HSE06 run on HfO2 [Pca21], Ta on Hf's site next to Y on Hf's site, charge -1, spin 1/2, about C1 symmetry, nucleus: Hf with 7 O at 1.99 to 2.25 Å, 3.93 Å from the atom with the most spin (remark: hardly checked against measurements for such a metal; the electron may be partly the host's own; the isotropic part lacks core polarization) finished: ¹⁷⁷Hf principal hyperfine coupling constant (smallest in magnitude) = 7.24 MHz, intermediate-magnitude principal value of the ¹⁷⁷Hf hyperfine tensor = 7.35 MHz, ¹⁷⁷Hf HFC principal value Aii (greatest in magnitude) = 8.85 MHz